Relaxed structures from a DFT study of cyclo[CCCHCHCHCH] adsorbed on Si-terminated Mo5Si3(110)

They can include metastable forms and reference structures, such as a clean host or a free molecule. Learned potentials proposed many of the starting structures, and made any amorphous part.

A slab (C6H4Mo30Si24), relaxed in rev-vdW-DF2 with the first 21 atoms held:
64
Lattice="10.0396 0 0 -0.743 10.012 0 0 0 25" pbc="T T F"
Si 9.141 0.834 6
Si 7.344 2.503 6
Si 5.547 4.172 6
Si 3.75 5.84 6
Si 1.953 7.509 6
Si 0.156 9.178 6
Mo 6.842 0.161 7.01
Mo 1.4 1.508 7.01
Mo 3.248 3.498 7.01
Mo 7.846 4.845 7.01
Mo -0.346 6.835 7.01
Mo 4.251 8.183 7.01
Si 4.121 0.834 7.129
Si 0.527 4.172 7.129
Si 6.973 7.509 7.129
Mo 8.93 2.409 8.058
Mo 5.758 2.597 8.058
Mo 5.335 5.746 8.058
Mo 2.164 5.935 8.058
Mo 1.741 9.083 8.058
Mo 8.61 9.272 8.058
Mo 4.999 0.015 9.433
Si 0.784 0.815 9.392
Si 7.465 0.838 9.38
Mo 3.239 1.649 9.433
Mo 1.406 3.352 9.424
Si 3.877 4.17 9.38
Si 7.223 4.175 9.379
Mo -0.349 5 9.42
Mo 7.863 6.697 9.42
Si 0.291 7.521 9.399
Si 3.606 7.516 9.392
Mo 6.09 8.325 9.424
Mo 8.947 2.442 10.724
Mo 5.75 2.588 10.737
Mo 5.368 5.766 10.724
Mo 2.17 5.888 10.744
Mo 8.563 9.275 10.744
Mo 1.738 9.08 10.841
Mo 6.817 0.149 11.735
Mo 1.428 1.61 11.732
Mo 3.238 3.472 11.735
Mo 7.868 4.869 11.731
Mo -0.387 6.791 11.748
Mo 4.351 8.217 11.732
Si 4.123 0.837 11.831
Si 0.522 4.197 11.828
Si 6.998 7.506 11.827
Si 9.13 0.913 12.739
Si 3.829 5.836 12.739
Si 2.1 7.457 12.744
Si 0.093 9.32 12.745
Si 7.344 2.523 12.76
Si 5.567 4.173 12.76
C 0.869 7.096 14.114
C -0.175 8.065 14.114
H 1.63 5.279 15.04
C 0.839 6.035 15.048
C 8.808 7.957 15.048
H 7.996 8.688 15.041
C -0.189 5.968 15.973
C 8.818 6.927 15.973
H -0.207 5.157 16.704
H 8.01 6.848 16.704

A slab (C6H4Mo30Si24), relaxed in rev-vdW-DF2 with the first 21 atoms held:
64
Lattice="10.0396 0 0 -0.743 10.012 0 0 0 25" pbc="T T F"
Si 9.141 0.834 6
Si 7.344 2.503 6
Si 5.547 4.172 6
Si 3.75 5.84 6
Si 1.953 7.509 6
Si 0.156 9.178 6
Mo 6.842 0.161 7.01
Mo 1.4 1.508 7.01
Mo 3.248 3.498 7.01
Mo 7.846 4.845 7.01
Mo -0.346 6.835 7.01
Mo 4.251 8.183 7.01
Si 4.121 0.834 7.129
Si 0.527 4.172 7.129
Si 6.973 7.509 7.129
Mo 8.93 2.409 8.058
Mo 5.758 2.597 8.058
Mo 5.335 5.746 8.058
Mo 2.164 5.935 8.058
Mo 1.741 9.083 8.058
Mo 8.61 9.272 8.058
Si 0.768 0.84 9.375
Si 7.463 0.83 9.389
Mo 3.227 1.666 9.419
Mo 1.399 3.362 9.419
Si 3.866 4.181 9.37
Si 7.219 4.173 9.377
Mo -0.357 4.997 9.426
Mo 7.852 6.695 9.416
Si 0.283 7.517 9.382
Si 3.627 7.512 9.377
Mo 6.078 8.338 9.433
Mo 4.99 0.025 9.54
Mo 8.924 2.423 10.72
Mo 5.732 2.561 10.717
Mo 5.332 5.762 10.731
Mo 2.158 5.945 10.718
Mo 1.788 9.125 10.735
Mo 8.594 9.279 10.731
Mo 1.363 1.537 11.722
Mo 3.22 3.542 11.717
Mo 7.851 4.854 11.724
Mo -0.344 6.844 11.73
Mo 6.875 0.116 11.826
Si 0.519 4.186 11.833
Si 7.022 7.468 11.794
Mo 4.319 8.128 11.817
Si 3.961 0.993 11.956
Si 7.344 2.521 12.741
Si 5.544 4.149 12.734
Si 1.948 7.525 12.743
Si 0.179 9.188 12.745
Si 9.159 0.851 12.787
Si 3.741 5.816 12.794
C 4.846 9.347 13.547
C 4.762 0.493 13.605
H 6.224 8.094 14.676
C 5.557 8.96 14.712
C 4.603 1.193 14.815
H 3.947 2.068 14.856
C 5.287 0.766 15.949
C 5.399 9.666 15.899
H 5.943 9.358 16.793
H 5.165 1.31 16.889

A slab (C6H4Mo30Si24), relaxed in rev-vdW-DF2 with the first 21 atoms held:
64
Lattice="10.0396 0 0 -0.743 10.012 0 0 0 25" pbc="T T F"
Si 9.141 0.834 6
Si 7.344 2.503 6
Si 5.547 4.172 6
Si 3.75 5.84 6
Si 1.953 7.509 6
Si 0.156 9.178 6
Mo 6.842 0.161 7.01
Mo 1.4 1.508 7.01
Mo 3.248 3.498 7.01
Mo 7.846 4.845 7.01
Mo -0.346 6.835 7.01
Mo 4.251 8.183 7.01
Si 4.121 0.834 7.129
Si 0.527 4.172 7.129
Si 6.973 7.509 7.129
Mo 8.93 2.409 8.058
Mo 5.758 2.597 8.058
Mo 5.335 5.746 8.058
Mo 2.164 5.935 8.058
Mo 1.741 9.083 8.058
Mo 8.61 9.272 8.058
Mo 4.998 0.007 9.419
Si 0.772 0.837 9.38
Si 7.465 0.831 9.379
Mo 3.242 1.655 9.424
Mo 1.409 3.358 9.433
Si 3.865 4.192 9.392
Si 7.223 4.169 9.38
Mo -0.35 4.992 9.433
Mo 7.855 6.693 9.424
Si 0.3 7.502 9.392
Si 3.615 7.497 9.398
Mo 6.082 8.322 9.419
Mo 8.94 2.419 10.737
Mo 5.741 2.565 10.724
Mo 5.383 5.744 10.743
Mo 1.736 9.13 10.744
Mo 8.578 9.252 10.724
Mo 2.168 5.939 10.843
Mo 6.822 0.138 11.73
Mo 1.411 1.535 11.735
Mo 3.222 3.398 11.732
Mo 7.872 4.858 11.735
Mo -0.444 6.802 11.732
Mo 4.293 8.227 11.747
Si 4.127 0.81 11.826
Si 0.526 4.17 11.831
Si 6.948 7.513 11.826
Si 5.559 4.095 12.739
Si 3.815 5.701 12.746
Si 1.809 7.564 12.747
Si 0.078 9.184 12.739
Si 9.122 0.834 12.76
Si 7.345 2.484 12.76
C 4.095 6.967 14.103
C 3.051 7.936 14.104
H 5.975 6.355 15.016
C 5.163 7.087 15.024
C 3.093 9.01 15.025
H 2.303 9.766 15.018
C 5.167 8.131 15.934
C 4.134 9.09 15.935
H 5.985 8.22 16.651
H 4.163 9.912 16.652

A slab (C6H4Mo30Si24), relaxed in rev-vdW-DF2 with the first 21 atoms held:
64
Lattice="10.0396 0 0 -0.743 10.012 0 0 0 25" pbc="T T F"
Si 9.141 0.834 6
Si 7.344 2.503 6
Si 5.547 4.172 6
Si 3.75 5.84 6
Si 1.953 7.509 6
Si 0.156 9.178 6
Mo 6.842 0.161 7.01
Mo 1.4 1.508 7.01
Mo 3.248 3.498 7.01
Mo 7.846 4.845 7.01
Mo -0.346 6.835 7.01
Mo 4.251 8.183 7.01
Si 4.121 0.834 7.129
Si 0.527 4.172 7.129
Si 6.973 7.509 7.129
Mo 8.93 2.409 8.058
Mo 5.758 2.597 8.058
Mo 5.335 5.746 8.058
Mo 2.164 5.935 8.058
Mo 1.741 9.083 8.058
Mo 8.61 9.272 8.058
Mo 4.999 0.015 9.433
Si 0.783 0.814 9.392
Si 7.465 0.837 9.38
Mo 3.239 1.648 9.433
Mo 1.406 3.351 9.424
Si 3.877 4.169 9.38
Si 7.223 4.174 9.379
Mo -0.349 4.999 9.419
Mo 7.863 6.696 9.419
Si 0.29 7.52 9.399
Si 3.605 7.516 9.392
Mo 6.09 8.325 9.424
Mo 8.947 2.441 10.724
Mo 5.749 2.587 10.737
Mo 5.368 5.765 10.723
Mo 2.171 5.887 10.743
Mo 8.563 9.274 10.744
Mo 1.737 9.079 10.843
Mo 6.816 0.147 11.735
Mo 1.427 1.607 11.733
Mo 3.237 3.47 11.735
Mo 7.867 4.868 11.73
Mo -0.387 6.79 11.748
Mo 4.351 8.216 11.732
Si 4.123 0.835 11.831
Si 0.522 4.195 11.825
Si 6.998 7.505 11.826
Si 9.13 0.91 12.74
Si 3.829 5.834 12.738
Si 2.1 7.455 12.744
Si 0.09 9.315 12.749
Si 7.343 2.522 12.76
Si 5.567 4.171 12.76
C 0.86 7.077 14.1
C -0.186 8.044 14.104
H 1.615 5.245 15.002
C 0.824 5.999 15.016
C 8.787 7.916 15.026
H 7.972 8.644 15.021
C -0.213 5.914 15.929
C 8.791 6.87 15.934
H -0.238 5.09 16.645
H 7.975 6.776 16.654
